First-principles data

- hydroxylated monoclinic HfO2(-111), with 2.3 terminal OH, 2.3 bridging OH and 2.3 H2O per nm²: r²SCAN+rVV10 (remark: a thin slab's edges, which may be those of its other face) E$_V$ relative to E$_{vac}$ -6.57 eV, E$_{CBM}$ − E$_{vac}$ -1.72 eV
- Si(100)-(2×1), with one F on each dimer atom: r²SCAN+rVV10 (remark: a thin slab's edges, which may be those of its other face) E$_V$ relative to E$_{vac}$ -6.67 eV, E$_{CBM}$ − E$_{vac}$ -5.48 eV
- free monolayer of WS2: HSE06//r²SCAN+rVV10 (remark: a thin slab's edges, which may be those of its other face) E$_V$ relative to E$_{vac}$ -6.12 eV, E$_{CBM}$ − E$_{vac}$ -3.79 eV
- bare rutile TiO2(110): HSE06//r²SCAN+rVV10 (remark: this level lies at the slab's back; a thin slab's edges, which may be those of its other face) E$_V$ relative to E$_{vac}$ -8.26 eV
- free-standing monolayer PdS2 (pentagonal): rev-vdW-DF2 (remark: such values missed their lab check) absolute valence band edge energy on the vacuum scale -5.78 eV
- Ge(100)-(2×1), with one H on each dimer atom: r²SCAN+rVV10 (remark: a thin slab's edges, which may be those of its other face) E$_V$ relative to E$_{vac}$ -4.90 eV, E$_{CBM}$ − E$_{vac}$ -3.59 eV
- free-standing monolayer 1T-PtSe2: dielectric-dependent range-separated hybrid r²SCAN (remark: such values missed their lab check) absolute valence band edge energy on the vacuum scale -6.44 eV
- bare wurtzite ZnO(10-10): r²SCAN+rVV10 (remark: a thin slab's edges, which may be those of its other face) valence band maximum relative to the vacuum level -5.91 eV, conduction band minimum relative to the vacuum level -4.65 eV
- bare 4H-SiC(11-20): r²SCAN+rVV10 (remark: a thin slab's edges, which may be those of its other face) E$_V$ relative to E$_{vac}$ -5.64 eV, E$_{CBM}$ − E$_{vac}$ -4.63 eV
- bare β-Ga2O3(010): HSE06//r²SCAN+rVV10 (remark: the surface is metastable, as it has a lower form; a thin slab's edges, which may be those of its other face) E$_V$ relative to E$_{vac}$ -7.19 eV, E$_{CBM}$ − E$_{vac}$ -4.09 eV
- free-standing monolayer MoS2 (2H) under 2% biaxial tension: rev-vdW-DF2 (remark: such values missed their lab check) absolute valence band edge energy on the vacuum scale -6.06 eV
- free-standing monolayer WSi2N4: r²SCAN+rVV10 with spin–orbit coupling (remark: such values missed their lab check) absolute valence band edge energy on the vacuum scale -5.22 eV
- bare AlN(10-10): HSE06//r²SCAN+rVV10 (remark: a thin slab's edges, which may be those of its other face) E$_V$ relative to E$_{vac}$ -6.30 eV, E$_{CBM}$ − E$_{vac}$ -2.42 eV
- hydroxylated α-Al2O3(0001), with 5.1 terminal OH and 5.1 bridging OH per nm²: HSE06//r²SCAN+rVV10 (remark: a thin slab's edges, which may be those of its other face) E$_V$ relative to E$_{vac}$ -8.34 eV, E$_{CBM}$ − E$_{vac}$ -1.59 eV
- bare β-Si3N4(0001): r²SCAN+rVV10 (remark: the surface is metastable, as it has a lower form; a thin slab's edges, which may be those of its other face) E$_V$ relative to E$_{vac}$ -6.19 eV, E$_{CBM}$ − E$_{vac}$ -3.35 eV
- free-standing monolayer 2H-MoTe2: r²SCAN+rVV10 (remark: such values missed their lab check) absolute valence band edge energy on the vacuum scale -5.08 eV
- a free monolayer of h-BN: HSE06//r²SCAN+rVV10 (remark: a thin slab's edges, which may be those of its other face) E$_V$ relative to E$_{vac}$ -6.57 eV
- Si0.5Ge0.5(100)-(2×1), with one H on each dimer atom: r²SCAN+rVV10 (remark: one random arrangement of the alloy; a thin slab's edges, which may be those of its other face) E$_V$ relative to E$_{vac}$ -5.02 eV, E$_{CBM}$ − E$_{vac}$ -3.57 eV
- free-standing monolayer TiS3: rev-vdW-DF2 (remark: such values missed their lab check) absolute valence band edge energy on the vacuum scale -5.58 eV
- free-standing monolayer PdSe2 (pentagonal): dielectric-dependent range-separated hybrid r²SCAN (remark: such values missed their lab check) absolute valence band edge energy on the vacuum scale -6.30 eV
- diamond(111), with one H on each top C atom: r²SCAN+rVV10 (remark: a thin slab's edges, which may be those of its other face) E$_V$ relative to E$_{vac}$ -3.81 eV
- free-standing monolayer InSe: HSE06 hybrid DFT (remark: such values missed their lab check) absolute valence band edge energy on the vacuum scale -6.43 eV
- free-standing monolayer 1T-SnS2: dielectric-dependent range-separated hybrid r²SCAN (remark: such values missed their lab check) absolute valence band edge energy on the vacuum scale -8.03 eV
- free-standing monolayer MoSi2N4: rev-vdW-DF2 (remark: such values missed their lab check) absolute valence band edge energy on the vacuum scale -5.58 eV
- hydroxylated MgO(111), with 13.1 bridging OH per nm²: r²SCAN+rVV10 (remark: a thin slab's edges, which may be those of its other face) E$_V$ relative to E$_{vac}$ -3.82 eV
- bare GaAs(110): r²SCAN+rVV10 (remark: a thin slab's edges, which may be those of its other face) valence band maximum relative to the vacuum level -5.17 eV, conduction band minimum relative to the vacuum level -4.16 eV
- free-standing monolayer 1T-HfS2: r²SCAN+rVV10 (remark: such values missed their lab check) absolute valence band edge energy on the vacuum scale -6.71 eV
- hydroxylated hexagonal La2O3(0001), with 10.0 OH per nm²: HSE06//r²SCAN+rVV10 (remark: one of several forms of this termination; the surface is metastable, as it has a lower form; a thin slab's edges, which may be those of its other face) E$_V$ relative to E$_{vac}$ -5.20 eV
- amorphous SiO2 with 2.1 OSiMe3 and 2.1 OH per nm²: r²SCAN+rVV10 (remark: one small patch, and a learned potential made the glass; the surface is metastable, as it has a lower form; a thin slab's edges, which may be those of its other face) E$_V$ relative to E$_{vac}$ -7.00 eV, E$_{CBM}$ − E$_{vac}$ -1.39 eV
- free-standing monolayer MoSSe (Janus 2H): r²SCAN+rVV10 with spin–orbit coupling (remark: such values missed their lab check) absolute valence band edge energy on the vacuum scale -5.82 eV
- bare monoclinic WO3(001): HSE06//r²SCAN+rVV10 (remark: a thin slab's edges, which may be those of its other face) E$_V$ relative to E$_{vac}$ -8.99 eV, E$_{CBM}$ − E$_{vac}$ -6.78 eV
- hydroxylated tetragonal SrTiO3(001), SrO-ended, with 3.3 OH that bridge two Sr and 3.3 lattice OH per nm²: HSE06//r²SCAN+rVV10 (remark: the real surface's reconstruction is left out; the surface is metastable, as it has a lower form; a thin slab's edges, which may be those of its other face) E$_V$ relative to E$_{vac}$ -5.55 eV, E$_{CBM}$ − E$_{vac}$ -1.94 eV